[revTPSS] Bi2Se in P-3m1, neutral Bi vacancy (site 2 of 4), 36-atom cell, Se-rich (remark: doubtful: it includes the strain energy of another functional's geometry): formation energy = 1.22 eV
[MACE-MPA-0 (machine-learned potential)] ordered Sn₀.₅Ge₀.₂₅Si₀.₂₅O₂ in Cmmm, neutral tin vacancy defect (Vac_{Sn}), 24-atom cell, μ_i = μ_i(pure element): formation energy = 9.11 eV
[PET-OMat-S (machine-learned potential)] LaCu2In in Fm-3m, neutral In-on-La antisite, 32-atom cell, from the pure elements: formation energy = 1.11 eV
[PET-OMat-S+D3(BJ) (machine-learned potential)] gallium aluminum phosphide (Ga₂AlP₃) in P3m1, neutral interstitial copper atom (Cuᵢ), 24-atom cell, μ_i = μ_i(pure element): formation energy = 1.52 eV